Mo₂C (Pbcn), Bᵢ, under 1 bar each of B2H6 and H2, if no compound forms by PBEsol on rescaled r²SCAN geometries (remark: not checked against measurements) => log₁₀ ceq (dissolved B atoms per host atom, T = 100 °C) -2.7
GaSb (F4̄3m), in shear on (001) along [110], other stresses relaxed by r²SCAN => effective elastic constant of the slowest sound wave at shear strain γ = 24.5% 9.5 GPa
substitutional Ni on Al sites at the RhAl(110)/O-terminated α-quartz SiO₂(0001) coincidence interface, one solute atom per 1.25 nm², matched at 10:6 surface cells, rotated by 0°, SiO2 strained by 0.9% and -1.1% by r²SCAN (remark: not checked against measurements; an idealized interface, with no sites tried inside the SiO2; the partner has distorted) => segregation energy at the most stable site, relative to a substitutional site in bulk RhAl (negative = favorable segregation) 0.58 eV
amorphous InGaO_x (In/Ga = 1/5), O atom (bonded to 3 Ga at 1.89 to 1.98 Å), defect-free, quenched sample 3 by r²SCAN (remark: such values missed their lab check; a learned potential made the glass) => ¹⁷O quadrupolar coupling constant C_Q 5.01 MHz, electric-field-gradient (EFG) asymmetry η 0.48
gas-phase reaction InMe2(CF3) → InMe(CF3) + Me by a collision-limit estimate on ωB97M(2)//PBE0-D3(BJ) (remark: not checked against measurements) => maximum possible log10 k∞ at 200 °C, k∞ in s⁻¹ -12.1, maximum possible log10 k∞ at 300 °C, k∞ in s⁻¹ -6.8, maximum possible log10 k∞ at 400 °C, k∞ in s⁻¹ -3.1
periodic bulk crystal of ScF₃ (Pm-3m), etch reaction ScF3(s) + 3 HNMe2(g) → Sc(NMe2)3(g) + 3 HF(g) by ωB97M-V//r²SCAN+rVV10 (remark: only r2SCAN+rVV10 has a lab check's verdict) => net reaction energy per atom removed 7.92 eV
Si, nearest-neighbor B_Si–Pt_Si pair, net spin 0 μB at charge +1 and 1 μB at charge 0 by HISS => mass-weighted lattice relaxation ΔQ between the +1 and 0 charge states 1.36 amu^½ Å, maximum atomic displacement between charge states +1 and 0 0.08 Å
reaction Ni(EtCp)2(g) + 28 O3(g) → Ni(s) + 14 CO2(g) + 9 H2(g) + 28 O2(g) by r²SCAN+rVV10//rev-vdW-DF2 (remark: this method missed its lab check, putting depositions too far uphill) => reaction energy (electronic) -104.17 eV, Gibbs free energy change at 200 °C for gaseous reactants and products each at 1 bar -119.35 eV, Gibbs free energy change at 300 °C for gaseous reactants and products each at 1 bar -122.29 eV, Gibbs free energy change at 400 °C for gaseous reactants and products each at 1 bar -125.19 eV